Computed values

At the DFT (r2SCAN) level, the (110) facet of tetragonal InAg₂Y₃ (P4/mmm) (5.1 Å slab) shows a mean distance to the nearest neighbour of 2.968 Å, a distance between the film's outermost nuclei of 3.026 Å and a shortest distance between two atoms of 2.913 Å. At the PET-OMAD-S (machine-learned potential) level, Y4AgZn (P4/mmm) shows a bulk modulus of 52 GPa. At the r2SCAN+D4 level, a 2D sheet of rhombohedral BiSbTe₃ (R3m) (number of layers: 2) (remark: doubtful) shows an ionization potential of 5.00 eV. At the hybrid DFT (HSE06) level, tetragonal InSc₂Si₂ (P4/mbm) shows a calculated band gap of 0.00 eV. According to r2SCAN+rVV10, the (100) facet of epsilon-HFeO₂ (Pmn2₁) (8.3 Å slab) has an ionization potential of 5.89 eV. According to hybrid DFT (HSE06), Ru substituting for Ti in B11 TiAu (P4/nmm) (1 in 16) has a density of states within about 0.4 eV of the Fermi level of 0.430 states/eV per atom. At the vdW-DF2 level, a neutral vacancy on the aluminum sublattice in hexagonal Al₃Au₂Y (P6/mmm) (simulation box of 54 atoms) shows a density of states within about 0.4 eV of the Fermi level of 0.315 states/eV per atom. According to PBEsol+D3, orthorhombic Ga₄TeSe₃ (Pmn2₁) has a calculated widest gap near the Fermi level of 0.643 eV and a calculated gap between filled and empty levels of 0.643 eV. According to r2SCAN+D3(BJ), a sheet of ScOCl (Pmmn) (3 layers) has an ionization potential of 8.69 eV. At the MGGAC level, monoclinic PdAgPt₄Ge₂ (Cm) shows a density of states within about 0.4 eV of the Fermi level of 0.327 states/eV per atom. At the hybrid DFT (HSE06) level, the (110) facet of tetragonal AgRh₂Si (P4/mmm) (6.1 Å slab) shows a density of states within about 0.2 eV of the Fermi level of 0.550 states/eV per atom. According to MACE-MPA-0 (machine-learned potential), orthorhombic Pd₄Pt₄WMo₂Cr (Pmm2) has a volume of 15.3 Å³ per atom. At the hybrid DFT (HSE06) level, monoclinic Ti₃ZrO₈ (Cm) shows a volume of 12.5 Å³ per atom. At the r2SCAN+SOC level, monoclinic AlTaB (C2/c) shows a density of states within about 0.4 eV of the Fermi level of 0.324 states/eV per atom. According to DFT (PBEsol), triclinic Bi₂RbBr₇ (P1̄) has a formation energy of -1.10 eV per atom. According to DFT (r2SCAN), the (101) facet of tetragonal Zn₂Hf₃ (P4/mmm) (6.3 Å slab) has a mean distance to the nearest neighbour of 2.812 Å, a distance between the film's outermost nuclei of 6.535 Å and a shortest distance between two atoms of 2.759 Å. According to r2SCAN+rVV10, the (110) facet of tetragonal Zn₂OS (I4̄2d) (8.7 Å slab) has an ionization potential of 6.18 eV. According to DFT (PBEsol), the (010) facet of monoclinic RhCs₄O₄ (C2/m) (6.6 Å slab) has a surface energy of 0.33 J/m². According to r2SCAN+SOC, orthorhombic Rh₂La₅Ge (Fmmm) has a density of states within about 0.4 eV of the Fermi level of 0.847 states/eV per atom. At the DFT (LDA) level, a neutral vacancy on the phosphorus sublattice (site 3 of 3) in monoclinic Y₈P₄Se₃ (C2/m) (relative to the pure elements, supercell of 30 atoms) (remark: doubtful: it includes the strain energy of another functional's geometry) shows a formation energy of 4.05 eV. According to HSEsol, the (010) facet of orthorhombic SiGe (Fmmm) (14.3 Å thick hydrogen-passivated film) has a calculated smallest direct gap of 1.048 eV. At the PBEsol+DMFT level, orthorhombic Au₁₀MoRe (Imm2) shows a largest lasting moment of a d shell in the paramagnet of 1.533 μB and a largest instantaneous moment of a d shell of 2.356 μB. At the DD-PBE0 level, selenium replacing oxygen (site 1 of 3) in titanite-type CaGe₂O₅ (C2/c) (1 in every 20 substituted) shows a calculated widest gap near the Fermi level of 4.241 eV and a calculated gap between filled and empty levels of 4.241 eV. At the optB86b-vdW level, tin replacing palladium in L12 Cu₃Pd (1 in every 8 substituted) (remark: doubtful: it includes the strain energy of another functional's geometry) shows a substitution energy of 0.15 eV. At the MACE-MPA-0 (machine-learned potential) level, iodine replacing selenium in monoclinic HgCu₂GeS₂Se₂ (C2) (1 in every 8 substituted) shows a substitution energy of 0.48 eV. At the AM05 level, orthorhombic Y₂CsBr₇ (Cmmm) shows a calculated band gap of 2.88 eV. At the DFT (r2SCAN) level, the (101̄0) facet of hexagonal PtHf₆Te₂ (P6̄2m) (19.8 Å slab) shows a density of states within about 0.2 eV of the Fermi level of 0.694 states/eV per atom. At the DFT (r2SCAN) level, a neutral native germanium interstitial in tetragonal Mn₂YGe₂ (I4/mmm) (relative to the pure elements, supercell of 25 atoms) shows a formation energy of 3.09 eV. According to DFT (LDA), antimony replacing tin in orthorhombic SnAl₂O₅ (Cmcm) (1 in every 6 substituted) (remark: doubtful: the moment doesn't fit the electron count, so bands are partly filled on this k-mesh) has a net spin moment of the cell of 0.889 μB and a largest spin moment on one atom of 0.433 μB. At the DFT (LDA) level, InGaS3 (Cc) shows a mean electron effective mass of 0.19 electron masses. According to hybrid DFT (HSE06), the (10-10) surface of Y3PdAl5 (P-62m) (6.0 Å film) has a work function of 3.21 eV. At the DFT (LDA) level, bismuth replacing silicon (6-fold site) in benitoite-type BaSi₄O₉ (1 in every 8 substituted) shows a calculated widest gap near the Fermi level of 3.212 eV and a calculated gap between filled and empty levels of 0.118 eV.